Calculations on hexagonal TaSe2 in P-6m2, #187 (-1% equibiaxial strain in (0001)) with mBEEF yield a density of states within about 0.4 eV of the Fermi level of 0.630 states/eV per atom.